Calculated properties

Task: estimate the HLE16 result for RbMgCrCl6 (P312, No. 149) (remark: doubtful).
Answer: CBM effective mass 8.88 m_0

Q: What does HSE06 give for Sc4Hf2TlIn (P4/mmm, No. 123) (under biaxial strain of -0.75% in the (001) plane)?
A: The DOS near E_F (about ±0.4 eV) is 0.770 states/eV per atom, the strain energy per atom is 0.664 meV/atom and the mean in-plane stress (negative in compression) is -0.595 GPa.

Q: What does r2SCAN give for Pb2YSbO6 (Fm-3m, No. 225)?
A: The photon energy at which the absorption coefficient reaches 10 μm⁻¹ is 3.861 eV, the reflectance R at λ = 589 nm is 18.05 %, the n(589 nm) is 2.477, the extinction coefficient at 589 nm is 0.000, the n(193 nm) is 2.080 and the extinction coefficient at 193 nm is 1.738.

Q: What does PBEsol give for CuInSeS (C2, No. 5) (P1 atomic arrangement with 50% mixed pairs)?
A: The aggregate shear-wave velocity V_S is 1.994 km s⁻¹ and the elastic-constant Debye temperature T_D is 236.9 K.